Simulation summary

r2SCAN predicts that MgSi2O5 (Ccc2, No. 37) has a formation energy per atom of -3.00 eV per atom.
r2SCAN gives PtGeO4 (P2/m, No. 10) a formation energy per atom of -1.18 eV per atom.
r2SCAN gives Cs3Ta3O6(BO3)2 (P31m, No. 157) a formation energy per atom of -2.79 eV per atom.
r²SCAN+rVV10 predicts that Mn3GeTe4 (R-3m, No. 166) has a formation energy per atom of -0.40 eV per atom.
r²SCAN+rVV10 gives TaO2(CNO) (P4mm) a formation energy per atom of -1.24 eV per atom.
r2SCAN predicts that Li4ZnN2 (R-3m, No. 166) has a formation energy per atom of -0.48 eV per atom.
r2SCAN gives MgAl2Ge2 (P-3m1, No. 164) a formation energy per atom of -0.13 eV per atom.
r2SCAN predicts that Hf3GeO8 (P1, No. 1) has a formation energy per atom of -3.26 eV per atom.
r2SCAN gives LiCdGa (P63/mmc) a formation energy per atom of -0.19 eV per atom.
r²SCAN+rVV10 predicts that K2PdBi (Cmcm, No. 63) has a formation energy per atom of -0.32 eV per atom.
r2SCAN gives CaLu2C6 (C2/m, No. 12) (spin-restricted) a formation energy per atom of -0.25 eV per atom.
r2SCAN gives YB3O6 (P-6c2, No. 188) a formation energy per atom of -2.87 eV per atom.
r2SCAN gives BaNb2V2O10 (R-3m) a formation energy per atom of -2.21 eV per atom.
r2SCAN gives CsAlO2 (Fd-3m, No. 227) a formation energy per atom of -2.76 eV per atom.
optB86b-vdW predicts that SbAsTe3 (P-3m1) has a formation energy per atom of -0.05 eV per atom.
r2SCAN gives LaCuPb3 (Pm-3m) a formation energy per atom of -0.10 eV per atom.